The (001) surface of FeB (space group Pnma) (4.0 Å film) was studied in PET-OMat-S (machine-learned potential), where its surface energy equals 2.80 J/m2.
Within DFT (PBE), the (10-11) surface of LiAg3 (space group P63/mmc, no. 194) (thickness t = 10.1 Å) (remark: doubtful: it includes the strain energy of another functional's geometry) is found to have a surface energy of 0.77 J/m2.
The (11-20) surface of CuAgInSn (space group P3m1, no. 156) (thickness t = 6.4 Å) was studied in revPBE (remark: doubtful: it includes the strain energy of another functional's geometry), where its surface energy equals 0.44 J/m2.
The (111) surface of cubic BaCl2 (space group Fm-3m) (8.5 Å film) was studied in DFT-LDA (remark: doubtful: it includes the strain energy of another functional's geometry), where its surface energy equals 0.33 J/m2.
The (1 0 0) surface of In4GaPAs4 (space group I-4m2, no. 119) (thickness t = 6.3 Å) was studied in MACE-MPA-0 (machine-learned potential), where its surface energy equals 0.51 J/m2.
Within PET-OMat-S (machine-learned potential), the (001) surface of AgAl3 (space group C2/m) (9.6 Å film) is found to have a surface energy of 0.79 J/m2.
The (1 0 0) surface of AuSn2 (space group Pbca, no. 61) (thickness t = 10.4 Å) was studied in DFT (PBE) (remark: doubtful: it includes the strain energy of another functional's geometry), where its surface energy equals 0.49 J/m2.
Within DFT (PBEsol), the (0001) surface of InAlTe3 (space group R-3) (13.0 Å film) is found to have a surface energy of 0.11 J/m2.
Within DFT-LDA, the (10-11) surface of ScInO3 (space group R-3) (13.2 Å film) is found to have a surface energy of 1.89 J/m2.
Within r2SCAN meta-GGA, the (1 0 0) surface of SiHfO4 (space group P4/nbm, no. 125) (thickness t = 7.5 Å) (remark: doubtful: it includes the strain energy of another functional's geometry) is found to have a surface energy of 0.94 J/m2.
Within DFT (PBEsol), the (0 0 1) surface of ordered Ga0.2Al0.8 (space group C2/m, no. 12) (thickness t = 6.1 Å) is found to have a surface energy of 1.06 J/m2.
The (11-20) surface of C3Si (space group R3m, no. 160) (thickness t = 7.1 Å) was studied in SevenNet-l3i5 (machine-learned potential), where its surface energy equals 1.00 J/m2.
The (1 1 0) surface of zinc blende InSb (thickness t = 9.4 Å) was studied in DFT (PBEsol) (remark: doubtful: it includes the strain energy of another functional's geometry), where its surface energy equals 0.47 J/m2.
The (0 1 0) surface of ScNb2VB4 (space group Amm2, no. 38) (thickness t = 8.3 Å) was studied in RPBE (remark: doubtful: it includes the strain energy of another functional's geometry), where its surface energy equals 3.11 J/m2.
Within DFT (PBE), the (1 0 0) surface of AgCuS (space group Cmcm, no. 63) (thickness t = 7.8 Å) (remark: doubtful: it includes the strain energy of another functional's geometry) is found to have a surface energy of 0.16 J/m2.
The (001) surface of NaSbO2 (space group C2/c) (6.6 Å film) was studied in MACE-MPA-0 (machine-learned potential), where its surface energy equals 0.42 J/m2.